Computed values

Zn4Se3S in P-43m / DFT (r2SCAN) / mean longitudinal polar phonon 34 meV